| Formula | Case | Theory | Remark | Quadrupole coupling eQVzz/h of ⁷⁵As [MHz] | Net spin on the atom (in its Voronoi cell) [electrons] |
|---|---|---|---|---|---|
| cubic GaAs | (Ga_{As}–Ga_{As}) defect complex, charge 0, spin 1, about Cs symmetry, nucleus: As with 4 Ga at 2.45 to 2.48 Å, 3.92 Å from the atom with the most spin, mean of 2 alike | PBEsol on HSE06 geometries | the ground state is unsure; not a gapped ground state in this method | 10.4 | 0.036 |